Simulation summary

## B2 MnNi (No. 221), Zn_Mn, with 25% zinc
PBEsol+DMFT results
maximum dynamically screened moment of a d shell in the paramagnetic state: 3.522 Bohr magnetons
instantaneous d-shell moment (maximum over sites): 3.672 Bohr magnetons

## 1T-vanadium disulfide (No. 164)
PBEsol+DMFT results
maximum dynamically screened moment of a d shell in the paramagnetic state: 0.451 Bohr magnetons
instantaneous d-shell moment (maximum over sites): 1.843 Bohr magnetons

## FeTi2Si2 (C2/m), (010) surface, 3.7 Å film
PBEsol+DMFT results
maximum dynamically screened moment of a d shell in the paramagnetic state: 0.331 Bohr magnetons
instantaneous d-shell moment (maximum over sites): 1.788 Bohr magnetons
quasiparticle mass enhancement factor m*/m_b: 1.262

## Hf2Co2Pt2ZnAl (P-4m2)
PBEsol+DMFT results
maximum dynamically screened moment of a d shell in the paramagnetic state: 0.902 Bohr magnetons
instantaneous d-shell moment (maximum over sites): 1.558 Bohr magnetons